Simulation summary

formula & system & functional & remark & result \\
\hline
α-cristobalite SiO2(101) at a hydroxyl coverage of 4.9 nm⁻² (one OH per silanol Si) & reaction O-SiH2(NMe2)* + H2O → O-SiH2(OH)* + HNMe2 (co-reactant's ligand exchange; following O-H* + SiH2(NMe2)2 → O-SiH2(NMe2)* + HNMe2; the grafted Si is bonded to one O of the surface), 1.63 nm² supercell & HSE06-D3(BJ)//r2SCAN+rVV10 & not checked against measurements & reactant adsorption energy (negative if bound) -0.69 eV; reaction energy from separated reactants to separated products -0.02 eV; final-state energy with the by-product desorbed, referenced to the isolated reactants (best site found) -0.42 eV; net energy change for adsorption plus surface reaction, starting from separated reactants and excluding product desorption -0.70 eV; energy required to desorb the gaseous product 0.68 eV \\
am-HfO2 with a surface OH concentration of 6.7 per nm² & N atom (bonded to 2 C and Si, and to Hf of the surface) of intact adsorbed SiH2(NMe2)2, θ = 0.84 nm⁻² & r2SCAN ΔSCF on r2SCAN+rVV10 geometries & not checked against measurements; one small patch, and a learned potential made the glass & core-level N 1s binding-energy shift (relative to N bonded to 2 C and Si in gaseous SiH2(NMe2)2) -0.45 eV; initial-state part of the N 1s shift (relative to N bonded to 2 C and Si in gaseous SiH2(NMe2)2) 0.93 eV; final-state (screening) part of the N 1s shift (relative to N bonded to 2 C and Si in gaseous SiH2(NMe2)2) -1.38 eV \\